compound; system; theory; remark; ΔBE(Al 2p3/2) vs. the substrate peak [eV]
clean α-Al₂O₃(0001) surface; "surface Al atom (bonded to 5 O; 0.7 Å below the adsorbate-free surface's top heavy atom) beside reacted GaMe3 (split into CH3Ga (on O) and 2 × CH3 (on Al)), 0.73 nm⁻² coverage"; HSE06 ΔSCF on r2SCAN+rVV10 geometries; "its lab check passed, but had no case like this; other products may be lower"; -0.04